DFT results

When TiRu4Al3 in I4/mmm (face: (1 1 4)) is calculated with DFT (r2SCAN) (remark: on (114)), the U_PZC from r2SCAN is -0.29 V and the EDL capacitance computed with the r2SCAN functional is 21.5 μF/cm².

We ran DFT (r2SCAN) on interstitial B in ZnBe3O4 in I-42m and found that its binding energy for single-B insertion is -6.09 eV, its V(host + one B atom) − V(host) is 14.0 Å3 and its change in total magnetization of the cell upon insertion of one B atom is 1 μ_B.